Simulation summary

Crystal	Space group	Functional	Result
Hf6Sn2As	P-62m	r2SCAN	5d-projected electron count per Hf site in the occupied bands 3.1; centroid of the occupied Hf 5d PDOS (E_F = 0) -2.08 eV; 5s-projected electron count per Sn site in the occupied bands 1.2; centroid of the occupied Sn 5s PDOS (E_F = 0) -8.43 eV; 5p-projected electron count per Sn site in the occupied bands 3.0; centroid of the occupied Sn 5p PDOS (E_F = 0) -3.20 eV
KSeO2Cl	P21/m	r2SCAN	3p-projected electron count per K site in the occupied bands 6.0; occupied K 3p band centre relative to the VBM -11.52 eV; 4p-projected electron count per Se site in the occupied bands 2.3; occupied Se 4p band centre relative to the VBM -4.60 eV; 3p-projected electron count per Cl site in the occupied bands 5.5; occupied Cl 3p band centre relative to the VBM -1.72 eV
K3Ra2AmO6	No. 12	r2SCAN	2p-projected electron count per O site in the occupied bands 5.1; occupied O 2p band centre relative to the VBM -1.94 eV
Rb6AsP	P-6m2	r2SCAN+rVV10	3p-projected electron count per P site in the occupied bands 4.7; occupied P 3p band centre relative to the VBM -0.39 eV